Relaxed structures from a DFT study of these cases:
- an O vacancy with added 2 F near the interface of HfO2/SiO2 on Si(001) (model 2)
- an O vacancy near the interface of HfO2/SiO2 on Si(001) (model 2)

They can include metastable forms and reference structures, such as a clean host or a free molecule. Learned potentials proposed many of the starting structures, and made any amorphous part.

A periodic cell (F2H4Hf33O129Si122, charge +1, net moment 1 μB), relaxed in r2SCAN:
290
Lattice="10.8885 0 0 0 10.8885 0 -0.2638 -0.329 39.0348" pbc="T T T"
O 8.002 7.948 0.164
O 2.79 8.032 0.232
O 2.716 2.539 0.322
Si 9.067 9.146 0.511
Si 7.394 1.6 0.61
Si 6.881 6.847 0.63
Si 1.695 6.861 0.56
Si 1.618 1.393 0.697
Si 9.02 3.406 0.681
Si 3.897 9.155 0.696
Si 3.788 3.684 0.762
Si 10.824 7.995 1.694
Si 5.51 2.497 1.82
Si 10.819 2.502 1.921
Si 8.074 5.205 1.865
Si 2.663 5.28 2.035
Si 5.42 7.998 2.04
Si 2.723 10.695 1.995
Si 8.146 10.727 2.003
Si 9.515 6.602 3.155
Si 1.275 9.302 3.221
Si 4.146 1.168 3.271
Si 1.259 3.905 3.305
Si 6.75 3.883 3.286
Si 9.575 1.111 3.35
Si 4.078 6.592 3.362
Si 6.759 9.394 3.352
Si 2.719 2.538 4.593
Si 8.155 2.515 4.622
Si 10.817 5.278 4.637
Si 2.663 7.971 4.62
Si 8.171 7.965 4.586
Si 5.422 5.216 4.691
Si 0.014 10.641 4.687
Si 5.412 10.712 4.713
Si 1.39 1.154 5.981
Si 6.806 1.173 6.019
Si 4.048 3.871 6.028
Si 9.493 3.886 5.996
Si 1.327 6.606 5.993
Si 6.811 6.606 5.979
Si 4.035 9.317 6.003
Si 9.509 9.297 6.015
Si 0.006 2.518 7.326
Si 5.422 7.947 7.341
Si 5.44 2.517 7.371
Si 8.146 5.246 7.356
Si 2.688 5.254 7.364
Si -0.013 7.95 7.372
Si 2.719 10.69 7.367
Si 8.152 10.681 7.366
Si 4.085 1.149 8.721
Si 9.536 1.161 8.706
Si 1.345 3.877 8.718
Si 6.805 3.882 8.722
Si 4.064 6.598 8.738
Si 9.511 6.588 8.72
Si 1.364 9.317 8.709
Si 6.785 9.302 8.709
Si -0.004 10.661 10.046
Si 2.731 2.524 10.062
Si 8.203 2.55 10.08
Si -0.029 5.227 10.078
Si 5.426 5.207 10.077
Si 8.154 7.945 10.074
Si 2.712 7.983 10.108
Si 5.434 10.664 10.065
Si 6.835 1.142 11.361
Si 1.351 1.151 11.37
Si 1.309 6.595 11.426
Si 6.794 6.563 11.416
Si 9.542 9.297 11.421
Si 4.098 3.839 11.469
Si 9.545 3.906 11.519
Si 4.08 9.354 11.479
Si 2.693 5.247 12.748
Si 8.191 10.704 12.719
Si 5.515 2.43 12.787
Si 0.074 2.493 12.799
Si -0.051 7.922 12.842
Si 5.46 7.932 12.763
Si 2.683 10.761 12.79
Si 8.129 5.262 12.876
Si 6.931 9.243 13.984
Si 9.571 1.124 14.117
Si 4.07 6.591 14.086
Si 1.345 9.346 14.099
Si 4.043 1.233 14.189
Si 1.475 3.816 14.194
Si 6.782 3.826 14.21
Si 9.375 6.685 14.329
Si 5.042 4.895 15.342
Si 10.714 5.021 15.287
Si 2.871 8.129 15.372
Si 8.299 2.522 15.498
Si 3.427 3.164 15.51
Si 10.716 10.488 15.464
Si 8.309 8.446 15.691
F 9.522 3.796 15.869
O 4.027 9.168 15.928
Si 4.608 10.679 15.933
O 9.564 9.442 16.011
F 6.192 10.679 16.189
H 0.458 0.24 16.649
O 2.032 7.436 16.582
O 0.416 5.319 16.744
H 5.394 5.278 16.737
O 8.045 1.99 16.992
O 7.53 8.344 17.133
O 3.632 2.969 17.153
O 4.04 0.479 17.269
Si 1.158 6.495 17.554
Si 4.322 1.839 18.101
O -0.026 7.351 18.224
Si 7.487 1.465 18.46
O 5.916 1.978 18.462
O 7.521 10.726 18.5
O 2.141 5.707 18.561
Si 7.513 9.107 18.588
O 3.687 7.705 19.139
O 6.23 8.557 19.441
O 8.834 8.617 19.381
O 3.455 1.771 19.476
O 8.471 2.076 19.593
Si 10.277 7.914 19.627
O 4.254 10.213 19.599
Si 3.024 6.345 19.752
Si 4.693 8.701 19.95
O 4.217 5.395 20.228
O 0.503 8.812 20.302
Si 3.547 0.489 20.444
O 10.341 3.854 20.57
O 9.888 6.627 20.596
Si 9.521 2.455 20.841
O 6.795 5.841 20.843
O 2.115 -0.078 20.993
O 10.607 1.203 21.018
O 1.953 6.627 20.955
Si 5.388 5.22 21.333
O 4.237 8.45 21.498
O 4.411 0.807 21.749
O 5.457 3.653 21.686
O 6.854 10.516 21.736
Hf 8.235 6.751 21.812
Hf 1.854 8.573 21.78
Hf 0.193 5.265 21.855
Si 0.891 0.6 21.954
O 8.665 2.517 22.219
O 9.051 8.703 22.204
Si 5.629 0.286 22.623
O 6.786 8.03 22.703
Si 7.665 9.435 22.666
O 0.557 10.07 22.714
O 5.041 5.851 22.837
O 1.583 1.622 22.946
O 9.203 5.484 22.904
O -0.038 3.703 23.046
O 0.501 7.428 23.005
O 1.98 5.074 23.14
O 6.1 1.557 23.519
Hf 5.365 3.557 23.638
O 2.861 8.262 23.566
Hf 4.873 7.784 23.679
O 5.382 10.049 23.792
Hf 9.091 3.382 23.966
O 8.173 10.167 24.019
Hf 1.589 3.243 24.142
Hf 10.289 8.938 24.093
O 3.644 2.799 24.313
O 7.162 4.034 24.287
Hf 1.898 6.619 24.497
O 8.881 7.782 25.016
O -0.148 2.461 25.234
O 3.761 6.578 25.192
Hf 6.695 0.406 25.276
O 8.245 1.905 25.31
O 0.588 5.26 25.344
O 6.1 7.533 25.335
O 0.073 10.309 25.448
O 0.601 7.872 25.651
O 5.167 4.356 25.854
O 9.052 4.517 25.947
Hf 9.918 6.377 26.143
O 5.805 1.939 26.196
O 2.032 3.405 26.156
Hf 9.796 0.873 26.31
Hf 3.874 2.68 26.433
Hf 7.127 3.613 26.411
Hf 7.419 8.561 26.544
O 5.719 10.031 26.495
O 8.218 10.478 26.537
Hf 5.111 6.267 26.769
Hf 0.212 3.749 27.052
O 3.253 0.888 27.186
Hf 1.215 9.488 27.19
O 3.08 8.715 27.302
O 6.793 5.238 27.543
O 8.9 7.54 27.528
O 9.716 2.364 27.704
O 0.042 0.089 27.905
O -0.171 5.6 27.874
O 6.162 7.756 27.906
O 3.771 6.095 28.247
Hf 4.498 10.052 28.175
O 7.237 2.803 28.31
O 3.836 3.373 28.336
O 1.102 2.724 28.537
O 0.721 8.089 28.518
Hf 2.802 1.712 29.148
O 6.441 10.054 29.129
Hf 2.692 7.603 29.248
O 2.342 10.237 29.181
Hf 9.899 7.138 29.322
O 4.622 0.834 29.357
Hf 10.455 1.396 29.461
Hf 7.147 4.487 29.536
O 8.586 0.714 29.595
Hf 6.594 1.262 29.553
O 8.863 5.434 29.745
O 4.375 8.56 29.699
Hf 4.08 4.648 30.004
O 5.867 5.975 30.008
Hf 6.322 8.063 29.977
O 8.474 8.367 30.128
O 5.651 3.153 30.265
O 1.398 1.239 30.519
O 2.669 5.947 30.512
O 2.888 3.155 30.827
O 10.465 10.417 30.783
O -0.182 6.445 31.017
O 10.439 2.847 31.053
O 1.833 8.206 31.053
Hf 1.597 10.177 31.183
Hf 8.485 10.279 31.223
O 7.827 3.817 31.384
O 7.022 1.097 31.487
Hf 9.677 4.721 31.58
O 6.715 9.228 31.695
Hf 1.342 2.7 32.029
O 3.355 10.41 32.039
O 4.908 4.674 32.147
Hf 1.548 6.518 32.246
Hf 6.141 2.836 32.321
O 0.795 4.576 32.485
O 5.435 7.362 32.518
O 1.087 0.701 32.908
O 4.742 1.554 32.941
Si 4.751 5.976 33.127
Si 6.164 8.699 33.133
O 8.849 10.312 33.196
Si 4.173 0.098 33.297
O 9.008 5.395 33.295
O 3.198 6.275 33.343
O 0.586 7.605 33.587
O 5.224 9.837 33.784
O 6.618 3.329 34.162
O 7.395 8.403 34.153
Si 1.641 0.891 34.415
O 1.573 2.591 34.367
O 5.626 5.764 34.462
O 3.123 0.312 34.557
Si 8.549 9.511 34.568
Si 9.253 5.15 34.859
O 10.19 3.809 35.01
Si 0.048 7.641 35.091
Si 6.423 4.548 35.176
O 9.91 8.892 35.217
Si 0.807 3.555 35.514
O 10.064 6.354 35.538
O 0.722 0.378 35.628
O 1.654 4.888 35.73
O 7.886 5 35.698
O 7.908 10.389 35.793
O 1.352 7.541 36.097
O 5.501 4.237 36.468
Si 1.955 6.157 36.711
O 0.75 2.652 36.858
O 3.573 6.172 36.903
Si 0.233 1.117 36.991
O 9.523 1.079 37.111
Si 8.361 -0.044 37.268
Si 4.708 5.172 37.509
O 7.128 0.635 38.102
O 1.185 5.853 38.127
O 9.015 9.617 38.134
O 0.875 0.429 38.301
H 9.135 3.475 38.336
O 5.791 6.04 38.349
O 3.963 4.106 38.447
H 4.263 9.415 38.522

A periodic cell (F2H4Hf33O129Si122, charge +2), relaxed in r2SCAN:
290
Lattice="10.8885 0 0 0 10.8885 0 -0.2638 -0.329 39.0348" pbc="T T T"
O 7.981 7.967 0.183
O 2.771 8.053 0.248
O 2.693 2.559 0.339
Si 9.048 9.164 0.519
Si 7.378 1.615 0.608
Si 1.678 6.876 0.558
Si 6.86 6.864 0.64
Si 1.595 1.409 0.702
Si 8.999 3.425 0.684
Si 3.877 9.176 0.703
Si 3.77 3.702 0.766
Si 10.805 8.01 1.697
Si 5.491 2.513 1.823
Si 10.796 2.521 1.928
Si 8.053 5.222 1.874
Si 2.643 5.299 2.041
Si 2.7 10.714 2.003
Si 8.124 10.746 2.011
Si 5.398 8.02 2.051
Si 9.492 6.623 3.162
Si 1.25 9.321 3.224
Si 4.121 1.19 3.277
Si 1.235 3.927 3.312
Si 6.725 3.902 3.292
Si 9.549 1.134 3.358
Si 4.053 6.614 3.37
Si 6.734 9.419 3.365
Si 8.128 2.537 4.629
Si 2.694 2.561 4.601
Si 10.792 5.3 4.646
Si 2.635 7.994 4.627
Si 8.148 7.987 4.593
Si 5.397 5.238 4.697
Si -0.011 10.662 4.692
Si 5.382 10.739 4.726
Si 1.362 1.176 5.987
Si 6.774 1.206 6.032
Si 4.021 3.897 6.037
Si 9.464 3.909 6.005
Si 1.299 6.632 6.002
Si 6.785 6.628 5.986
Si 4 9.342 6.014
Si 9.484 9.322 6.023
Si -0.024 2.539 7.331
Si 5.391 7.97 7.343
Si 5.413 2.555 7.391
Si 2.661 5.28 7.372
Si 8.118 5.27 7.367
Si -0.04 7.974 7.384
Si 2.683 10.715 7.382
Si 8.12 10.706 7.366
Si 4.055 1.178 8.727
Si 9.494 1.189 8.706
Si 1.314 3.901 8.72
Si 4.035 6.628 8.747
Si 9.483 6.61 8.732
Si 1.326 9.343 8.733
Si 6.753 9.326 8.707
Si 6.774 3.928 8.753
Si 2.702 2.555 10.064
Si 8.175 2.579 10.094
Si -0.057 5.246 10.086
Si 5.395 5.264 10.116
Si 2.686 8.004 10.125
Si 8.114 7.97 10.075
Si -0.063 10.688 10.057
Si 5.408 10.689 10.065
Si 1.3 1.186 11.351
Si 6.798 1.168 11.367
Si 1.288 6.606 11.436
Si 9.489 9.303 11.434
Si 4.064 3.872 11.478
Si 9.515 3.933 11.533
Si 6.774 6.624 11.47
Si 4.057 9.392 11.485
Si 8.167 10.754 12.741
Si 0.051 2.518 12.805
Si 5.486 2.465 12.788
Si 2.672 5.27 12.775
Si -0.084 7.931 12.832
Si 5.421 7.999 12.84
Si 2.615 10.775 12.751
Si 8.099 5.281 12.902
Si 9.568 1.145 14.14
Si 3.926 1.295 14.122
Si 4.043 6.61 14.135
Si 6.998 9.248 14.073
Si 1.304 9.353 14.073
Si 1.459 3.819 14.214
Si 6.75 3.843 14.231
Si 9.404 6.664 14.342
Si 10.713 5.005 15.319
Si 5.018 4.91 15.382
Si 2.778 8.126 15.381
F 6.155 10.297 15.376
Si 8.286 2.544 15.499
Si 3.406 3.173 15.518
Si 10.737 10.509 15.476
Si 8.417 8.395 15.742
Si 4.53 10.693 15.778
F 9.489 3.812 15.881
O 3.857 9.249 15.955
O 9.635 9.43 16.057
H 0.509 0.28 16.634
O 1.956 7.42 16.581
O 0.389 5.284 16.78
H 5.363 5.269 16.785
O 8.02 1.976 16.97
O 3.69 2.842 17.114
O 7.54 8.368 17.121
O 4.71 0.488 17.194
Si 1.129 6.465 17.592
Si 4.511 1.835 18.098
O -0.058 7.318 18.246
O 7.465 -0.136 18.427
Si 7.546 1.496 18.491
O 2.146 5.665 18.548
O 6.03 2.141 18.602
Si 7.523 9.133 18.593
O 3.76 7.591 19.077
O 3.508 1.658 19.353
O 6.248 8.562 19.425
O 8.869 8.689 19.354
O 4.176 10.115 19.478
O 8.598 2.045 19.568
Si 3.046 6.284 19.745
Si 10.273 7.919 19.654
Si 4.69 8.643 19.9
O 4.217 5.316 20.236
O 0.531 8.796 20.293
Si 3.568 0.41 20.374
O 10.395 3.862 20.561
O 9.865 6.631 20.605
O 6.8 5.822 20.841
Si 9.599 2.458 20.854
O 1.972 6.605 20.93
O 2.146 -0.093 20.987
O 10.675 1.206 21.034
Si 5.399 5.187 21.343
O 4.222 8.431 21.445
O 4.492 0.744 21.628
O 5.482 3.625 21.703
O 6.905 10.482 21.708
Hf 8.237 6.709 21.849
Hf 1.881 8.547 21.783
Hf 0.222 5.263 21.879
Si 0.943 0.582 21.975
O 8.699 2.516 22.2
O 9.072 8.663 22.198
Si 5.666 0.248 22.578
O 6.802 8.008 22.704
Si 7.695 9.406 22.66
O 0.592 10.045 22.712
O 5.053 5.842 22.832
O 9.237 5.454 22.927
O 1.637 1.589 22.975
O -0.002 3.67 23.031
O 0.527 7.402 22.996
O 2.002 5.065 23.14
O 6.113 1.521 23.48
O 2.889 8.24 23.557
Hf 5.395 3.512 23.653
Hf 4.898 7.759 23.693
O 5.398 10.02 23.749
Hf 9.123 3.365 23.967
O 8.199 10.148 24.006
Hf 10.312 8.921 24.1
Hf 1.616 3.229 24.151
O 3.662 2.784 24.319
O 7.191 4.015 24.28
Hf 1.92 6.605 24.507
O 8.899 7.766 25.008
O -0.125 2.449 25.234
O 3.783 6.567 25.199
Hf 6.712 0.388 25.256
O 8.267 1.885 25.293
O 0.603 5.244 25.336
O 6.122 7.517 25.337
O 0.087 10.295 25.45
O 0.617 7.857 25.642
O 5.192 4.348 25.856
O 9.073 4.501 25.942
O 5.821 1.938 26.141
Hf 9.934 6.363 26.142
O 2.054 3.401 26.161
Hf 9.81 0.861 26.311
Hf 3.893 2.671 26.442
Hf 7.151 3.603 26.41
Hf 7.434 8.551 26.55
O 5.731 10.025 26.479
O 8.23 10.466 26.526
Hf 5.13 6.252 26.781
Hf 0.228 3.736 27.055
O 3.277 0.879 27.188
Hf 1.23 9.484 27.206
O 3.093 8.703 27.302
O 6.819 5.23 27.542
O 8.916 7.532 27.523
O 9.722 2.357 27.702
O 0.045 0.079 27.909
O -0.157 5.587 27.871
O 6.172 7.749 27.907
Hf 4.512 10.041 28.169
O 7.228 2.785 28.303
O 3.853 3.36 28.344
O 3.785 6.082 28.252
O 1.114 2.706 28.534
O 0.731 8.075 28.517
O 6.453 10.044 29.121
Hf 2.814 1.701 29.156
O 2.343 10.228 29.174
Hf 9.906 7.128 29.325
Hf 2.704 7.591 29.252
O 4.629 0.815 29.364
Hf 10.462 1.389 29.465
Hf 7.157 4.473 29.538
O 8.592 0.709 29.601
Hf 6.599 1.25 29.562
O 8.874 5.421 29.742
O 4.385 8.553 29.699
Hf 4.09 4.638 30.013
O 5.881 5.963 30.007
Hf 6.331 8.053 29.982
O 8.481 8.357 30.127
O 5.66 3.141 30.273
O 1.406 1.23 30.522
O 2.678 5.939 30.518
O 2.895 3.146 30.829
O 10.47 10.41 30.786
O -0.175 6.439 31.02
O 10.448 2.842 31.051
O 1.842 8.199 31.052
Hf 1.6 10.169 31.186
Hf 8.492 10.272 31.228
O 7.835 3.807 31.386
O 7.028 1.087 31.496
Hf 9.684 4.714 31.583
O 6.721 9.22 31.696
Hf 1.348 2.694 32.032
O 3.356 10.409 32.043
O 4.915 4.668 32.151
Hf 1.553 6.513 32.249
Hf 6.149 2.827 32.328
O 0.8 4.57 32.49
O 5.439 7.355 32.519
O 1.088 0.698 32.913
O 4.745 1.55 32.947
Si 4.753 5.971 33.131
Si 6.165 8.694 33.134
O 8.851 10.311 33.201
Si 4.175 0.094 33.301
O 9.008 5.391 33.295
O 3.2 6.269 33.348
O 0.586 7.607 33.586
O 5.225 9.831 33.785
O 6.615 3.325 34.174
O 7.394 8.402 34.158
Si 1.642 0.888 34.42
O 1.575 2.588 34.375
O 5.624 5.761 34.469
O 3.123 0.307 34.562
Si 8.547 9.51 34.571
Si 9.253 5.15 34.859
O 10.19 3.809 35.013
Si 0.045 7.644 35.088
Si 6.424 4.548 35.183
O 9.906 8.893 35.224
Si 0.807 3.555 35.515
O 10.066 6.354 35.537
O 0.722 0.38 35.636
O 1.654 4.887 35.738
O 7.887 5 35.703
O 7.903 10.391 35.798
O 1.347 7.546 36.098
O 5.505 4.247 36.483
Si 1.948 6.163 36.708
O 0.746 2.657 36.865
O 3.565 6.183 36.911
Si 0.226 1.124 36.99
O 9.514 1.089 37.117
Si 8.351 -0.032 37.267
Si 4.7 5.183 37.511
O 7.117 0.649 38.106
O 1.178 5.865 38.131
O 9.001 9.634 38.148
O 0.858 0.439 38.313
H 9.12 3.498 38.343
O 5.771 6.055 38.366
O 3.952 4.12 38.455
H 4.246 9.439 38.533

A periodic cell (F2H4Hf33O129Si122), relaxed in r2SCAN:
290
Lattice="10.8885 0 0 0 10.8885 0 -0.2638 -0.329 39.0348" pbc="T T T"
O 2.73 8.046 0.233
O 7.94 7.968 0.171
O 2.652 2.554 0.33
Si 9.01 9.159 0.533
Si 7.339 1.611 0.618
Si 1.638 6.872 0.571
Si 1.56 1.404 0.717
Si 8.959 3.42 0.697
Si 6.829 6.862 0.657
Si 3.833 9.168 0.713
Si 3.732 3.693 0.772
Si 10.763 8.003 1.707
Si 5.448 2.505 1.83
Si 10.756 2.512 1.936
Si 8.015 5.218 1.886
Si 2.605 5.292 2.043
Si 2.659 10.705 2.014
Si 8.078 10.739 2.017
Si 5.355 8.013 2.057
Si 9.451 6.618 3.175
Si 1.205 9.316 3.236
Si 4.079 1.184 3.287
Si 1.194 3.921 3.318
Si 6.68 3.897 3.298
Si 9.504 1.127 3.365
Si 4.009 6.607 3.377
Si 6.686 9.413 3.375
Si 8.081 2.53 4.636
Si 2.649 2.553 4.609
Si 2.589 7.985 4.635
Si 8.101 7.981 4.604
Si 5.351 5.23 4.704
Si 10.75 5.293 4.654
Si 5.334 10.732 4.737
Si 10.828 10.654 4.701
Si 1.313 1.169 5.994
Si 6.726 1.2 6.041
Si 3.975 3.888 6.045
Si 9.415 3.903 6.008
Si 1.253 6.627 6.013
Si 6.735 6.621 5.994
Si 3.947 9.337 6.023
Si 9.434 9.317 6.034
Si 10.814 2.532 7.333
Si 5.341 7.969 7.348
Si 5.363 2.544 7.401
Si 2.614 5.271 7.378
Si 8.066 5.258 7.373
Si 10.797 7.968 7.393
Si 2.623 10.703 7.396
Si 8.07 10.702 7.379
Si 4.003 1.163 8.733
Si 9.446 1.188 8.715
Si 1.262 3.894 8.721
Si 3.987 6.625 8.745
Si 9.427 6.605 8.733
Si 6.698 9.325 8.717
Si 6.725 3.914 8.762
Si 1.257 9.341 8.756
Si 2.643 2.538 10.061
Si 8.126 2.566 10.109
Si 10.774 5.239 10.082
Si 5.351 5.265 10.11
Si 2.635 7.996 10.122
Si 8.06 7.963 10.077
Si 5.356 10.686 10.084
Si 10.748 10.684 10.088
Si 1.243 1.18 11.368
Si 6.758 1.155 11.392
Si 4.016 3.865 11.446
Si 1.225 6.604 11.426
Si 9.466 3.933 11.54
Si 6.724 6.621 11.472
Si 9.379 9.32 11.468
Si 4.01 9.359 11.492
Si 2.609 5.243 12.736
Si 2.581 10.767 12.749
Si -0.003 2.524 12.819
Si 5.442 2.495 12.763
Si 10.741 7.95 12.809
Si 5.406 7.998 12.845
Si 8.023 10.692 12.831
Si 8.068 5.305 12.905
Si 3.973 1.216 14.092
Si 9.482 1.158 14.107
Si 3.984 6.588 14.058
Si 1.246 9.348 14.066
Si 1.411 3.84 14.209
Si 6.741 3.863 14.222
Si 9.356 6.725 14.326
Si 6.617 9.427 14.313
Si 4.948 4.89 15.312
Si 10.641 5.024 15.313
Si 2.765 8.114 15.323
Si 3.409 3.086 15.422
Si 10.65 10.525 15.427
F 6.709 1.168 15.476
Si 7.95 2.242 15.495
Si 4.83 10.481 15.568
F 9.505 3.929 15.72
Si 8.265 8.465 15.691
O 3.825 9.22 15.877
O 9.513 9.477 16.01
H 0.425 0.268 16.6
O 2.042 7.401 16.594
H 5.242 5.26 16.727
O 0.381 5.318 16.766
O 3.786 2.678 16.992
O 4.873 0.272 17.067
O 8.296 2.123 17.095
O 7.564 8.317 17.183
Si 1.166 6.462 17.55
Si 4.62 1.633 17.91
O 0.028 7.371 18.238
O 7.614 -0.147 18.43
Si 7.652 1.498 18.457
O 6.095 2.034 18.504
O 2.133 5.645 18.565
Si 7.589 9.13 18.598
O 3.898 7.46 19.111
O 3.607 1.525 19.202
O 8.9 8.643 19.427
O 6.331 8.59 19.504
O 4.142 9.981 19.477
Si 10.343 7.927 19.631
O 8.592 2.016 19.669
Si 3.07 6.213 19.742
Si 4.765 8.567 19.916
Si 3.629 0.364 20.296
O 4.171 5.19 20.295
O 0.573 8.807 20.33
O 10.438 3.826 20.618
O 9.955 6.622 20.586
O 6.779 5.838 20.798
Si 9.63 2.415 20.877
O 2.015 6.6 20.942
O 2.217 -0.084 21.003
O 10.724 1.177 21.051
Si 5.42 5.142 21.322
O 4.574 0.72 21.544
O 4.289 8.37 21.475
O 5.587 3.591 21.706
Hf 8.264 6.732 21.737
O 6.986 10.501 21.74
Hf 1.947 8.541 21.765
Hf 0.247 5.272 21.856
Si 1.008 0.576 21.977
O 9.123 8.668 22.244
O 8.775 2.465 22.262
Si 5.706 0.256 22.554
O 6.844 7.997 22.681
Si 7.729 9.398 22.684
O 0.671 10.045 22.739
O 5.091 5.783 22.837
O 9.205 5.476 22.855
O 1.659 1.614 22.982
O 0.573 7.398 23.011
O 0.011 3.75 23.102
O 2.05 5.064 23.157
O 6.109 1.525 23.493
Hf 5.421 3.549 23.647
O 2.931 8.234 23.567
Hf 4.933 7.745 23.652
O 5.421 10.02 23.724
Hf 9.137 3.372 23.977
Hf 10.364 8.907 24.081
O 8.19 10.112 24.064
Hf 1.638 3.237 24.161
O 3.696 2.811 24.334
O 7.209 4.021 24.313
Hf 1.961 6.601 24.504
O 8.95 7.763 25.027
O -0.111 2.448 25.248
O 3.825 6.557 25.198
Hf 6.714 0.392 25.251
O 8.278 1.888 25.308
O 6.157 7.517 25.319
O 0.653 5.256 25.379
O 0.099 10.294 25.457
O 0.662 7.864 25.658
O 5.219 4.351 25.89
O 9.106 4.512 25.964
O 5.845 1.934 26.186
O 2.068 3.377 26.177
Hf 9.976 6.371 26.159
Hf 9.82 0.859 26.313
Hf 3.923 2.687 26.445
Hf 7.176 3.601 26.425
Hf 7.48 8.558 26.512
O 5.737 10.022 26.468
O 8.235 10.481 26.556
Hf 5.166 6.267 26.773
Hf 0.242 3.737 27.059
O 3.306 0.888 27.202
Hf 1.236 9.478 27.191
O 3.106 8.723 27.303
O 8.946 7.545 27.53
O 6.85 5.236 27.555
O 9.737 2.354 27.71
O 0.06 0.076 27.915
O -0.139 5.587 27.9
O 6.223 7.76 27.89
Hf 4.525 10.068 28.157
O 7.256 2.797 28.327
O 3.816 6.107 28.252
O 3.861 3.379 28.353
O 1.124 2.71 28.546
O 0.753 8.079 28.525
O 6.467 10.068 29.117
Hf 2.832 1.717 29.162
O 2.363 10.235 29.19
Hf 9.929 7.134 29.328
Hf 2.728 7.612 29.253
O 4.644 0.831 29.379
Hf 10.481 1.39 29.467
Hf 7.17 4.489 29.545
O 8.609 0.721 29.624
Hf 6.615 1.262 29.572
O 4.413 8.571 29.686
O 8.883 5.437 29.761
Hf 6.363 8.075 29.949
Hf 4.104 4.658 30.014
O 5.897 5.987 30.013
O 8.507 8.377 30.127
O 5.669 3.161 30.279
O 1.424 1.241 30.53
O 2.689 5.954 30.515
O 2.906 3.165 30.836
O 10.488 10.414 30.799
O -0.165 6.45 31.031
O 10.461 2.847 31.059
O 1.864 8.208 31.061
Hf 1.621 10.178 31.188
Hf 8.509 10.279 31.24
O 7.848 3.809 31.393
O 7.029 1.096 31.509
Hf 9.695 4.721 31.591
O 6.737 9.214 31.691
Hf 1.361 2.703 32.039
O 3.373 10.413 32.052
O 4.928 4.688 32.155
Hf 6.155 2.844 32.333
Hf 1.562 6.524 32.254
O 0.809 4.58 32.492
O 5.418 7.377 32.548
O 1.105 0.705 32.917
O 4.737 1.576 32.943
Si 4.756 5.982 33.146
Si 6.172 8.707 33.133
O 8.854 10.321 33.213
Si 4.186 0.114 33.306
O 9.004 5.4 33.295
O 3.198 6.259 33.36
O 0.59 7.612 33.589
O 5.255 9.866 33.782
O 6.613 3.332 34.18
O 7.402 8.404 34.153
Si 1.649 0.896 34.429
O 1.575 2.596 34.378
O 5.629 5.767 34.479
O 3.135 0.321 34.568
Si 8.546 9.516 34.583
Si 9.248 5.154 34.86
O 10.185 3.812 35
Si 0.047 7.647 35.093
Si 6.417 4.549 35.2
O 9.91 8.898 35.224
Si 0.796 3.558 35.522
O 10.058 6.361 35.532
O 0.727 0.382 35.638
O 1.637 4.893 35.739
O 7.885 5.001 35.707
O 7.888 10.383 35.803
O 1.345 7.545 36.1
O 5.49 4.243 36.486
Si 1.934 6.16 36.727
O 0.726 2.654 36.861
O 3.552 6.171 36.913
Si 0.211 1.118 36.997
O 9.499 1.078 37.092
Si 8.331 -0.035 37.281
Si 4.68 5.167 37.529
O 7.097 0.656 38.099
O 1.147 5.86 38.131
O 8.976 9.63 38.154
O 0.835 0.433 38.313
H 9.071 3.482 38.347
O 3.918 4.095 38.443
O 5.75 6.038 38.372
H 4.199 9.434 38.54
